The N primary knock-on atom (PKA) in cubic BN (space group F-43m) (184-atom simulation box at 0 K, individual trajectory at recoil energy 32.6 eV, 4 bonded B neighbours, impulse along [-0.08 -1 -0.75] at 33° to the direction towards one of them, N atom 2.5 Å forward along the recoil axis and 0.4 Å off it) was studied in HSE06 on r2SCAN geometries (remark: not checked against measurements), where its potential energy over the perfect crystal's (at the trajectory's highest frame) equals 26.45 eV.
The reaction Si-H + H2 → Si-H + H2 of one molecule with one Si-H bond in a-SiCN:H with 21 at.% H (modeled as Si46N32C26H28) (at one 1.46 Å bond picked for a low product, with the attacked Si bonded to 1 H, 2 N and 1 C, and the leaving H to 1 Si, at the transition state) was studied in r2SCAN+rVV10 (remark: the glass is a bond-switching model; other bonds change too), where its imaginary wavenumber with the rest of the glass held still equals 857 cm-1, its distance from the attacked Si to the leaving H equals 1.93 Å, its distance from the attacked Si to the molecule's attacking H equals 1.66 Å, its distance from the molecule's attacking H to the transferred H equals 0.92 Å and its distance from the leaving H to the transferred H equals 1.20 Å.
An In atom (bonded to 6 O at 2.07 to 2.57 Å) in non-crystalline In2O3 (undefected host, quenched structure no. 6) was studied in LAK on r2SCAN geometries (remark: such values missed their lab check, which had only other elements; a learned potential made the glass), where its quadrupole coupling C_Q of ¹¹⁵In equals -171 MHz.
Be impurity in cubic Ni3Si (space group Pm-3m) (Δμi ≤ 0 and vacancy E_f ≥ 0 as the only bounds on the rich limits, no limits from other compounds) was studied in RPBE on r2SCAN geometries (remark: the same calculation in r2SCAN missed its lab check; this route is in doubt), where its equilibrium activation energy of diffusion by Ni vacancies, from its most stable site (Ni-rich) equals 2.67 eV and its equilibrium activation energy of diffusion by Ni vacancies, from its most stable site (Si-rich) equals 1.72 eV.